Calculated properties

## Zr6ZnC4 (zirconium zinc carbide) (space group Cmcm, no. 63)
r²SCAN results
interband ε2 (0.5 eV): 53
interband ε2 (0.75 eV): 35
interband ε2 (1 eV): 24
interband ε2 (1.25 eV): 18
interband ε2 (1.5 eV): 15
interband ε2 (2 eV): 14

## Ti2RuB2 (space group P4/mbm)
r²SCAN results
interband ε2 (3 eV): 23
interband ε2 (5 eV): 12

## Sc-Ir-Pd compound Sc3IrPd2 (space group P4/mmm, no. 123)
r²SCAN results
interband ε2 (3 eV): 5.2
interband ε2 (5 eV): 15

## Ca5PtGa2 (space group I4/mcm)
r²SCAN results
interband ε2 (3 eV): 5.2
interband ε2 (5 eV): 5.1